Calculated properties

With PBEsol, we obtain for a Mg_In center (next to 3 P and 1 Sb) in trigonal In2GaP2Sb (No. 156) (12.5% Mg) a lattice parameter a of 4.151 angstrom, a unit cell dimension c of 10.51 angstrom, a ⟨dNN⟩ (dopant site, 4-fold coordination) of 2.571 angstrom and an atomic volume change ΔΩ/Ω0 of -1.086 %.

Calculations on a Ga_Si center (next to 1 Si and 3 Sn) in trigonal ordered Si0.5Sn0.5 (No. 156) (1 in 12) with PBEsol yield a lattice parameter a of 4.199 angstrom, a unit cell dimension c of 10.56 angstrom, a ⟨dNN⟩ (dopant site, 4-fold coordination) of 2.519 angstrom and an atomic volume change ΔΩ/Ω0 of 0.419 %.

With PBE, we obtain for orthorhombic ordered Ga0.4Al0.6As0.2Sb0.8 (No. 44) a lattice parameter a of 4.338 angstrom, a b lattice parameter of 4.345 angstrom, a unit cell dimension c of 30.57 angstrom, a volumetric mass density of 4.510 g cm⁻³, a mean nearest-neighbour distance of 2.642 angstrom and a shortest interatomic distance d_min of 2.548 angstrom.

Calculations on orthorhombic AlGa2N3 (No. 44) with r2SCAN yield a lattice parameter a of 3.151 angstrom, a b lattice parameter of 9.452 angstrom and a unit cell dimension c of 4.451 angstrom.

Calculations on a Ge_P center (next to 1 Al and 3 Ga) in trigonal Ga2AlP2Sb (No. 156) (1 in 8) with PBEsol yield a lattice parameter a of 3.996 angstrom, a unit cell dimension c of 9.980 angstrom, a ⟨dNN⟩ (dopant site, 4-fold coordination) of 2.413 angstrom and an atomic volume change ΔΩ/Ω0 of 0.522 %.

With PBEsol, we obtain for trigonal TaSi2C3 (No. 156) a lattice parameter a of 3.157 angstrom, a unit cell dimension c of 8.046 angstrom, a volumetric mass density of 6.530 g cm⁻³, a mean nearest-neighbour distance of 1.931 angstrom and a shortest interatomic distance d_min of 1.907 angstrom.

With PBE, we obtain for rhombohedral Ru2N (No. 166) a lattice parameter a of 2.761 angstrom, a unit cell dimension c of 15.23 angstrom, a volumetric mass density of 10.71 g cm⁻³, a mean nearest-neighbour distance of 2.134 angstrom and a shortest interatomic distance d_min of 2.134 angstrom.

With PBEsol, we obtain for a sheet of Sn2SO a lattice parameter a of 3.600 angstrom, a b lattice parameter of 4.395 angstrom, a mean nearest-neighbour distance of 2.256 angstrom, a distance between the outermost atomic planes of 2.766 angstrom, an avg. distance from O to its 3 NNs of 2.167 angstrom and an avg. distance from S to its 3 NNs of 2.595 angstrom.